Computed values

We ran DFT-r2SCAN on tungsten carbide (WC) (P-6m2, #187) (WC-type structure, in hydrostatic tension) (remark: not checked against measurements; approximate; only a few wavevectors were tested) and found that its true stress at the first instability (by a soft phonon) is 63.1 GPa and its engineering mean linear strain at the first instability is 10.8 %. We ran DFT-r2SCAN on scandium nitride (ScN) (Fm-3m, #225) (in tension along [110], other stresses relaxed) (remark: not checked against measurements; approximate; only a few wavevectors were tested) and found that its true stress at the first instability (by a soft phonon) is 23.8 GPa and its engineering tensile strain at the first instability is 7.2 %. When calcium oxide (CaO) (Fm-3m, #225) (in tension along [111], other stresses relaxed) is calculated with DFT-r2SCAN (remark: not checked against measurements; approximate; only a few wavevectors were tested), the true stress at the first instability (by a soft phonon) is 34.8 GPa and the engineering tensile strain at the first instability is 17.5 %.